DFT results

| Crystal | Symmetry | Method | Result |
|---|---|---|---|
| niobium monosulfide (NbS) | P$\bar{6}$m2 | linear response in PBEsol | electron-phonon interaction constant λ 0.56 |
| SnN$_{2}$H$_{6}$Br$_{2}$ | C2 | hybrid DFT (HSE06) | calculated VBM–CBM gap 3.29 eV |
| NaTl2GaF6 | R-3m | hybrid DFT (HSE06) | calculated smallest direct gap 6.05 eV |
| UIn$_{2}$Ba$_{3}$O$_{9}$ | P$\bar{3}$m1 | hybrid DFT (HSE06) | calculated smallest direct gap 3.26 eV |